Compound  Symmetry  System  Functional  Nearest-neighbour distance dNN of Au (neighbour: Te), charge +1 [Å]  Nearest-neighbour distance dNN of Au (neighbour: Bi), charge -1 [Å]
rhombohedral bismuth telluride  R-3m, No. 166  interstitial Au (Au_i)  r²SCAN+rVV10  2.61  2.68